Simulation summary

[r²SCAN+rVV10] ZrSn(BO3)2 in R-3: mass density = 4.53 g/cm³, formation energy with respect to competing phases = 100 meV per atom, cohesive energy of the solid = 6.57 eV/atom
[r²SCAN+rVV10] ThGeSe in I4/mmm: mass density = 8.86 g/cm³, formation energy with respect to competing phases = -106 meV per atom, cohesive energy of the solid = 5.84 eV/atom, DOS at the Fermi level = 0.17 per eV per atom [measured: ThGeSe (phase not stated): density = 8.75 g/cm³ (tetragonal, experimental density)]
[r²SCAN+rVV10] monoclinic Ge3Rb8S8 in Cm, No. 8: mass density = 3.20 g/cm³, cohesive energy of the solid = 3.38 eV/atom
[r2SCAN] YNiP in P63/mmc: mass density = 5.88 g/cm³, formation energy with respect to competing phases = -54 meV per atom, cohesive energy of the solid = 5.39 eV/atom, DOS at the Fermi level = 0.53 per eV per atom
[r2SCAN] monoclinic HNaO in Cm, No. 8: mass density = 2.18 g/cm³, formation energy with respect to competing phases = 11 meV per atom, cohesive energy of the solid = 3.51 eV/atom [measured: HNaO (Cmcm): density = 2.03 g/cm³, cohesive energy = 999.75 kJ/mol (enthalpy of atomisation at 298 K)]
[r²SCAN+rVV10] Lu2AgCuTe4 in P3m1: mass density = 7.50 g/cm³, formation energy with respect to competing phases = 41 meV per atom, cohesive energy of the solid = 4.27 eV/atom
[r²SCAN+rVV10] rhombohedral IRa2Sb in R-3m, No. 166: mass density = 5.91 g/cm³, cohesive energy of the solid = 3.45 eV/atom
[PBEsol] rhombohedral CaHLaN2 in R3m, No. 160: mass density = 4.97 g/cm³